DFT results

* BaPdCu$_5$P$_2$ (P4/mmm), neutral P vacancy, 36-atom supercell, referenced to the pure elements: HSE06 (remark: doubtful: it includes the strain energy of another functional's geometry) defect formation enthalpy ΔH$_f$ 1.86 eV
* RuIr7 (Fm-3m), neutral Ru-on-Ir antisite (next to 12 Ir), 32-atom cell, Ir-rich: LAK (remark: doubtful: it includes the strain energy of another functional's geometry) defect formation enthalpy ΔH$_f$ -0.23 eV
* YScTa$_2$O$_8$ (P2), neutral Ta vacancy (site 1 of 2), 24-atom supercell, referenced to the pure elements: PBEsol defect formation enthalpy ΔH$_f$ 17.66 eV
* MgMnAu$_{14}$ (P4/mmm), neutral Mg-on-Au antisite defect (site 3 of 5), 32-atom supercell, referenced to the pure elements: r2SCAN+rVV10 (remark: doubtful: it includes the strain energy of another functional's geometry) defect formation enthalpy ΔH$_f$ -1.50 eV
* MgGeP$_2$ (P$\bar{4}$m2), neutral P-on-Ge antisite defect, 32-atom supercell, referenced to the pure elements: HSE06 (remark: doubtful: it includes the strain energy of another functional's geometry) defect formation enthalpy ΔH$_f$ 1.37 eV
* Cu$_2$Cr$_3$AsS$_8$ (R$\bar{3}$m), neutral As-on-Cr antisite defect, 28-atom supercell, referenced to the pure elements: r2SCAN defect formation enthalpy ΔH$_f$ 2.59 eV
* Cd$_5$ZnS$_5$Te (P3m1), neutral Cd vacancy (site 5 of 5), 36-atom supercell, referenced to the pure elements: r2SCAN defect formation enthalpy ΔH$_f$ 1.83 eV
* Ga$_4$NPAs$_2$ (P$\bar{4}$m2), neutral As-on-P antisite defect, 32-atom supercell, referenced to the pure elements: r2SCAN+D4 defect formation enthalpy ΔH$_f$ 0.26 eV
* CoPdGe$_4$ (R$\bar{3}$m), neutral Pd-on-Co antisite defect, 24-atom supercell, referenced to the pure elements: HSE06 (remark: doubtful: it includes the strain energy of another functional's geometry) defect formation enthalpy ΔH$_f$ -0.48 eV
* CaFeIrP$_2$ (I$\bar{4}$m2), neutral P vacancy, 25-atom supercell, referenced to the pure elements: PBEsol defect formation enthalpy ΔH$_f$ 3.07 eV
* Hf$_3$ZrS$_4$Se$_4$ (P2/m), neutral native Zr interstitial, 24-atom supercell, referenced to the pure elements: rVV10 (remark: doubtful) defect formation enthalpy ΔH$_f$ -1.45 eV
* La$_2$MoO$_6$ (P2$_1$/c), neutral interstitial He atom, 36-atom supercell, referenced to the pure elements: r2SCAN defect formation enthalpy ΔH$_f$ 0.30 eV
* CaRh$_2$Ge$_2$ (P4/nmm), neutral Rh vacancy (5-fold site), 30-atom supercell, referenced to the pure elements: PET-OMat-S (machine-learned potential) defect formation enthalpy ΔH$_f$ 1.41 eV
* SnGe3SeTe3 (R3m), neutral Ge vacancy (site 3 of 3), 32-atom cell, from the pure elements: PET-OMat-S (machine-learned potential) defect formation enthalpy ΔH$_f$ 0.25 eV
* Sr3MnN3 (Cmcm), neutral N vacancy (site 2 of 2), 28-atom cell, from the pure elements: PBEsol defect formation enthalpy ΔH$_f$ 2.99 eV
* WMo2Te6 (P-6m2), neutral Te vacancy (site 2 of 3), 36-atom cell, from the pure elements: HSE06 (remark: doubtful: it includes the strain energy of another functional's geometry) defect formation enthalpy ΔH$_f$ 3.06 eV